DFT results

A (100) slab of ordered GaP0.2Sb0.8 (Imm2) (4.2 Å film) was studied in sX-LDA, where its calculated band gap Eg equals 1.5 eV.
Within mBEEF, Ta substituting for Ti (site 1 of 3) in Ti10Ga6C (P-31m) (3.33% Ta) is found to have a near-Fermi-level density of states (DOS, window half-width ≈ 0.4 eV) of 0.853 states/eV per atom.
Nb2VO6 (C2/m) was studied in GGA-PBEsol, where its max. atomic spin moment ms equals 1.926 μ_B.
AlB4N4As (I-4m2) was studied in mTASK, where its calculated largest eigenvalue gap in the neighborhood of the Fermi level equals 0.721 eV and its calculated occupied-unoccupied gap equals 0.721 eV.
Within r²SCAN, Ti3Co2Ni2Zn (Cm) (remark: doubtful) is found to have a mixing energy relative to Ti3Co4Zn and Ti3Ni4Zn in the R-3m structure of 14.44 meV atom⁻¹.
Nb substituting for V (12-fold site) in V5Sb4 (I4/m) (1 in 15) was studied in r²SCAN, where its near-Fermi-level density of states (DOS, window half-width ≈ 0.4 eV) equals 0.692 states/eV per atom.
Sn-site P (P_Sn) in Sr2SnO4 (P42/ncm) (1 in 4) was studied in LDA (remark: doubtful: it includes the strain energy of another functional's geometry), where its substitution energy equals 0.2 eV.
Sc3As2S (P-3m1) was studied in PET-MAD-S 1.6 (machine-learned potential), where its formation energy from the elements equals -1.8 eV atom⁻¹.
Within PET-OMAD-S (machine-learned potential), Hg2Mg2Zn2SSe5 (Cm) is found to have a volume per atom of 25 Å^3/atom.
A (100) slab of AuCu5 (Cmmm) (3.7 Å film) was studied in HSE06, where its workfunction equals 4.7 eV.
Zr3Rh2AuAl3 (P-62m) was studied in r²SCAN, where its near-Fermi-level density of states (DOS, window half-width ≈ 0.4 eV) equals 0.376 states/eV per atom.
A (11-20) slab of ordered Ga0.75Al0.25N (R3m) (4.7 Å film) was studied in HSEsol+SOC, where its ionization potential equals 6.2 eV.
Within AM05, Co-site Rh (Rh_Co) in TiIrCo4 (F-43m) (1 in 16) is found to have a near-Fermi-level density of states (DOS, window half-width ≈ 0.4 eV) of 1.306 states/eV per atom, a spin polarization near EF of -52.85 %, a total spin magnetic moment of the cell of 23.44 μ_B and a max. atomic spin moment ms of 1.534 μ_B.
A (0001) slab of Mn3Ni (P63/mmc) (3.9 Å film) was studied in MEAM (force field), where its E_surf equals 1.4 J/m².
P-site As (As_P) (site 2 of 3) in Y2RuNi3P4 (P-4m2) (1 in 16) was studied in GGA-PBEsol, where its substitution energy equals 0.7 eV.
Within HSEsol, a neutral Ti vacancy (V_Ti) in HfTi2N4 (Cmcm) (42-atom cell) is found to have a near-Fermi-level density of states (DOS, window half-width ≈ 0.4 eV) of 0.167 states/eV per atom.